* BiSbGa2O6 (Cm): HSE06 density 7.113 g/cm³, mean distance to the nearest neighbour 1.929 Å, lattice constant a 10.53 Å, lattice constant b 5.261 Å, lattice constant c 5.310 Å, β of the conventional cell 116.0 °
* TiPt9Pd2 (P4/mmm): HSE06 density of states within about 0.4 eV of the Fermi level 0.817 states/eV per atom
* Pt2Pd5 (C2/m), (001) surface, 18.2 Å film: BEEF-vdW density of states within about 0.2 eV of the Fermi level 1.940 states/eV per atom
* Mn3Ga, thin (10-10)-oriented layer, approximately 9 Å thick, with Zn on the outermost Ga sites: PBEsol (remark: doubtful) mean distance to the nearest neighbour 2.428 Å, height between the outermost atoms 7.693 Å, distance from a replaced site to the nearest atom of the rest of the film 2.542 Å